First-principles data

Within HSE06, Mg₂CdTi₃Ru₃Ir₃ (Imm2) is found to have a cell volume per atom of 15 Å³/atom.
MgTiPdIn (F4̄3m) was studied in PET-MAD-S 1.6 (machine-learned potential), where its enthalpy of formation equals -0.3 eV/atom.